formula & symmetry & system & method & remark & result \\
\hline
HfTaSSe3 & Pm & - & HSE06+D3(BJ) & - & near-Fermi-level density of states (DOS, window half-width ≈ 0.2 eV) 0.247 states/eV per atom \\
Pd2AuSn4 & R-3m & (0001) face, 9.2 Å thin film & r2SCAN+rVV10 & - & near-Fermi-level density of states (DOS, window half-width ≈ 0.2 eV) 0.616 states/eV per atom \\
Y2Pt2In & P4/mbm & (100) face, 3.8 Å thin film & DFT-HSE06 & doubtful & near-Fermi-level density of states (DOS, window half-width ≈ 0.2 eV) 0.740 states/eV per atom \\
Au3In & - & (001)-oriented film, ~10 Å thick, outermost In replaced by Sn & LDA+SOC & doubtful & near-Fermi-level density of states (DOS, window half-width ≈ 0.2 eV) 0.297 states/eV per atom \\
SrInP & Pnma & (100) face, 7.4 Å thin film & SCAN+rVV10 & - & near-Fermi-level density of states (DOS, window half-width ≈ 0.2 eV) 0.362 states/eV per atom \\
Ni2Cu & I4_1/amd & (001) face, 15.7 Å thin film & DFT-PBEsol & - & near-Fermi-level density of states (DOS, window half-width ≈ 0.2 eV) 1.256 states/eV per atom; largest on-site spin moment 0.594 μB \\
Co3Si & Cmcm & (010) face, 7.3 Å thin film & DFT-HSE06 & doubtful: the cells may be in different spin or electronic states, so their differences needn't come from the stated change & near-Fermi-level density of states (DOS, window half-width ≈ 0.2 eV) 0.162 states/eV per atom; spin polarization near the Fermi level 49.61 %; largest on-site spin moment 1.879 μB \\
Ag2Cu3In & Cm & (010) face, 4.6 Å thin film & DFT-HSE06 & - & near-Fermi-level density of states (DOS, window half-width ≈ 0.2 eV) 0.259 states/eV per atom \\
IrRh2In3 & - & (010)-oriented film, slab thickness ca. 13 Å, Miller indices {110} in the underlying cubic lattice, Tl substitution at the outermost In positions & SG4 & - & near-Fermi-level density of states (DOS, window half-width ≈ 0.2 eV) 0.527 states/eV per atom \\
Y2Al & Pnma & (001) surface, 9.4 Å film & mBEEF & - & near-Fermi-level density of states (DOS, window half-width ≈ 0.2 eV) 0.932 states/eV per atom \\
Pd2AgSn & Fm-3m & (110) face, 4.5 Å thin film & r2SCAN+SOC & - & near-Fermi-level density of states (DOS, window half-width ≈ 0.2 eV) 0.404 states/eV per atom \\
YPdAs2 & P4/nmm & (100) face, 12.0 Å thin film & BLYP & - & near-Fermi-level density of states (DOS, window half-width ≈ 0.2 eV) 0.565 states/eV per atom \\
rock salt GaTe & - & (001) face, 14.5 Å thin film & DFT-r2SCAN & - & near-Fermi-level density of states (DOS, window half-width ≈ 0.2 eV) 0.406 states/eV per atom \\
Cu2GeSeTe2 & Imm2 & - & DFT-PBEsol & - & near-Fermi-level density of states (DOS, window half-width ≈ 0.2 eV) 0.239 states/eV per atom \\
Ti4InSbN2 & P-6m2 & (11-20) face, 7.9 Å thin film & DFT-r2SCAN & - & near-Fermi-level density of states (DOS, window half-width ≈ 0.2 eV) 0.593 states/eV per atom \\
ScTeSe4 & C2/m & nanosheet, 3L & mBEEF & doubtful: the cells may differ in a second way, such as a distortion that only some of them made, so their differences needn't come from the stated change & near-Fermi-level density of states (DOS, window half-width ≈ 0.2 eV) 0.281 states/eV per atom \\
Nb11Mo & Cmmm & (010) surface, 13.8 Å film & BEEF-vdW & - & near-Fermi-level density of states (DOS, window half-width ≈ 0.2 eV) 1.357 states/eV per atom \\
VP4 & C2/c & (001) face, 10.8 Å thin film & r2SCAN+rVV10 & - & near-Fermi-level density of states (DOS, window half-width ≈ 0.2 eV) 0.421 states/eV per atom \\
Nb2TiSe6 & C2/m & nanosheet, 2L & MS-PBEl & - & near-Fermi-level density of states (DOS, window half-width ≈ 0.2 eV) 0.557 states/eV per atom \\
LaNiCuGa & R3m & (11-20) face, 8.4 Å thin film & MS-B86bl & - & near-Fermi-level density of states (DOS, window half-width ≈ 0.2 eV) 0.776 states/eV per atom \\
Rh5Zn & P4/mmm & - & DFT-r2SCAN & - & near-Fermi-level density of states (DOS, window half-width ≈ 0.2 eV) 1.211 states/eV per atom \\
Ti2Mo3S10 & Cm & sheet, 2 layers & r2SCAN+D3(BJ) & - & near-Fermi-level density of states (DOS, window half-width ≈ 0.2 eV) 0.316 states/eV per atom \\
PdPtGe & P3m1 & (11-20) face, 8.1 Å thin film & v2-sregTM & doubtful & near-Fermi-level density of states (DOS, window half-width ≈ 0.2 eV) 0.509 states/eV per atom \\
HfTaNiSi2 & C2/m & (010) face, 3.8 Å thin film & r2SCAN+rVV10 & - & near-Fermi-level density of states (DOS, window half-width ≈ 0.2 eV) 0.444 states/eV per atom \\